Calculated properties

Q: What does r2SCAN give for AcZnIO6 [P312]?
A: The calculated band gap is 2.85 eV.

Q: What does r2SCAN give for ZrCu7In5 [Imm2]?
A: The calculated band gap is 0.00 eV.

Q: What does r2SCAN give for YIrSi2 [#71]?
A: The calculated band gap is 0.00 eV.

Task: estimate the HSE06 result for CsAgVBr6 [#5].
Answer: calculated band gap 1.14 eV

Task: estimate the HSE06 result for FeCo2RhN [#123].
Answer: calculated band gap 0.00 eV

Task: estimate the r2SCAN result for YIr2In5 [#71].
Answer: calculated band gap 0.00 eV

Q: What does r2SCAN give for Ir3Bi2S2 [#12]?
A: The calculated band gap is 0.00 eV.

Task: estimate the HSE06 result for CsRbK2Sb2O5 [Cm].
Answer: calculated band gap 4.01 eV

Task: estimate the GW (G0W0 from r2SCAN) result for Te2SO7 [#31].
Answer: calculated band gap 5.78 eV

Q: What does HSE06 give for SrCu(SeO4)2 [#2]?
A: The calculated band gap is 4.19 eV.

Q: What does r2SCAN give for LiSrLaS3 [Pnma]?
A: The calculated band gap is 2.32 eV.

Q: What does HSE06 give for Cs3Rb2AtO6 [#12]?
A: The calculated band gap is 2.61 eV.

Task: estimate the HSE06 result for SrPdZnSb2 [#129].
Answer: calculated band gap 0.00 eV

Task: estimate the GW (G0W0 from r2SCAN) result for AgAl3As2Se2 [#115].
Answer: calculated band gap 2.42 eV

Q: What does r2SCAN+rVV10 give for Ba4BiS2 [Cmcm]?
A: The calculated band gap is 0.00 eV.

Task: estimate the HSE06 result for C12H24CaCl2N6O7 [#5].
Answer: calculated band gap 5.80 eV